According to ωB97M-V//ωB97X-D3(BJ), the gas-phase dissociative electron attachment e⁻ + S2F2 → SF⁻ + SF (parent molecule: disulfur difluoride) (remark: not checked against measurements) has a 0 K thermochemical limit for the reaction of 1.08 eV.
At the PBE0-D3(BJ)//ωB97X-D3(BJ) level, the gas-phase dissociative electron attachment e⁻ + RhMe(CO)2 → Rh(CO)2⁻ + CH3 (remark: not checked against measurements) shows a 0 K thermochemical limit for the reaction of 0.20 eV.
At the r²SCAN-D4//ωB97X-D3(BJ) level, the gas-phase dissociative ionization e⁻ + MnCpF → MnCp + F⁺ + 2 e⁻ (remark: not checked against measurements) shows a 0 K thermochemical limit for the reaction of 22.91 eV.
At the r²SCAN-D4//ωB97X-D3(BJ) level, the gas-phase dissociative electron attachment e⁻ + TiMeCl2 → TiMeCl + Cl⁻ (remark: not checked against measurements) shows a 0 K thermochemical limit for the reaction of 1.36 eV.
At the ωB97M-V//ωB97X-D3(BJ) level, the gas-phase dissociative ionization e⁻ + Al(NEtMe)2 → Al(NEtMe)⁺ + NEtMe + 2 e⁻ (remark: not checked against measurements) shows a 0 K thermochemical limit for the reaction of 9.40 eV.
According to r²SCAN-D4//ωB97X-D3(BJ), the gas-phase dissociative ionization e⁻ + BCl2(OtBu) → BCl(OtBu) + Cl⁺ + 2 e⁻ (remark: not checked against measurements) has a 0 K thermochemical limit for the reaction of 17.95 eV.
According to PBE0-D3(BJ)//ωB97X-D3(BJ), the gas-phase dissociative electron attachment e⁻ + SiMe2(OMe) → SiMe2⁻ + OCH3 (remark: not checked against measurements) has a 0 K thermochemical limit for the reaction of 3.19 eV.
According to CCSD(T)//ωB97X-D3(BJ), the gas-phase dissociative electron attachment e⁻ + SeMe(SH) → Se(SH) + CH3⁻ (remark: not checked against measurements) has a 0 K thermochemical limit for the reaction of 2.32 eV.
At the r²SCAN-D4//ωB97X-D3(BJ) level, the gas-phase dissociative electron attachment e⁻ + TaF2(OH) → TaF2⁻ + OH (remark: not checked against measurements; a ground state's spin is unsure) shows a 0 K thermochemical limit for the reaction of 4.29 eV.
According to PBE0-D3(BJ)//ωB97X-D3(BJ), dissociative electron capture by gaseous SO(OH)2 to give S(OH)2⁻ and atomic oxygen (parent molecule: sulfurous acid) (remark: not checked against measurements) has a 0 K thermochemical limit for the reaction of 4.84 eV.
At the PBE0-D3(BJ)//ωB97X-D3(BJ) level, the gas-phase dissociative ionization e⁻ + MnO(OH)2 → MnO(OH)⁺ + OH + 2 e⁻ (remark: not checked against measurements) shows a 0 K thermochemical limit for the reaction of 12.54 eV.
At the r²SCAN-D4//ωB97X-D3(BJ) level, the gas-phase dissociative ionization e⁻ + RhMeF2 → RhF2⁺ + CH3 + 2 e⁻ (remark: not checked against measurements) shows a 0 K thermochemical limit for the reaction of 12.58 eV.
According to ωB97M-V//ωB97X-D3(BJ), the gas-phase dissociative ionization e⁻ + CH2tBu → tBu⁺ + CH2 + 2 e⁻ (parent molecule: neopentyl radical) (remark: not checked against measurements) has a 0 K thermochemical limit for the reaction of 10.64 eV.
At the ωB97M-V//ωB97X-D3(BJ) level, the gas-phase dissociative ionization e⁻ + NC4H8 → C4H7N (SMILES C1=NCCC1) + H⁺ + 2 e⁻ (parent molecule: the neutral radical of the pyrrolidino ligand) (remark: not checked against measurements) shows a 0 K thermochemical limit for the reaction of 14.72 eV.
At the r²SCAN-D4//ωB97X-D3(BJ) level, O⁻ production by DEA to gas-phase RuOF with RuF as the neutral fragment (remark: not checked against measurements; a ground state's spin is unsure) shows a 0 K thermochemical limit for the reaction of 3.87 eV.
According to PBE0-D3(BJ)//ωB97X-D3(BJ), the gas-phase ion-pair formation e⁻ + ZrCl(OEt) → ZrCl⁺ + OEt⁻ + e⁻ (remark: not checked against measurements; a ground state's spin is unsure) has a 0 K thermochemical limit for the reaction of 10.17 eV.
According to ωB97M-V//ωB97X-D3(BJ), the gas-phase dissociative ionization e⁻ + HNEt2 → CH3CHNHCH2CH3 + H⁺ + 2 e⁻ (parent molecule: diethylamine) has a 0 K thermochemical limit for the reaction of 17.29 eV.
According to ωB97M-V//ωB97X-D3(BJ), the gas-phase dissociative ionization e⁻ + 1,3,5-C6H3F3 → C6H3F2⁺ (SMILES Fc1c[c]cc(F)c1) + F + 2 e⁻ (parent molecule: 1,3,5-trifluorobenzene) has a 0 K thermochemical limit for the reaction of 14.32 eV.
At the PBE0-D3(BJ)//ωB97X-D3(BJ) level, the HfHF⁺ + F + 2e⁻ channel in electron ionization of gaseous HfHF2 (remark: not checked against measurements) shows a 0 K thermochemical limit for the reaction of 14.09 eV.
According to ωB97M-V//ωB97X-D3(BJ), dissociative electron capture by gaseous C2F4 to give C2F3⁻ and atomic fluorine (parent molecule: tetrafluoroethylene) (remark: not checked against measurements) has a 0 K thermochemical limit for the reaction of 3.07 eV.
At the ωB97M-V//ωB97X-D3(BJ) level, Cl⁻ production by DEA to gas-phase C2H3Cl with C2H3 as the neutral fragment (parent molecule: chloroethylene) (remark: not checked against measurements) shows a 0 K thermochemical limit for the reaction of 0.48 eV.
According to ωB97M-V//ωB97X-D3(BJ), the gas-phase dissociative ionization e⁻ + Hf(NMe2)3(OEt) → Hf(NMe2)2(OEt) + NMe2⁺ + 2 e⁻ (remark: not checked against measurements; a ground state's spin is unsure; the ion is taken intact, though it has a lower isomer) has a 0 K thermochemical limit for the reaction of 12.92 eV.
At the PBE0-D3(BJ)//ωB97X-D3(BJ) level, the OAc⁻ + Co(OAc) fragmentation channel in DEA to gaseous Co(OAc)2 (remark: not checked against measurements) shows a 0 K thermochemical limit for the reaction of 1.72 eV.
At the ωB97M-V//ωB97X-D3(BJ) level, the gas-phase dissociative ionization e⁻ + SiH2(PMe3) → SiH(PMe3) + H⁺ + 2 e⁻ (remark: not checked against measurements) shows a 0 K thermochemical limit for the reaction of 16.73 eV.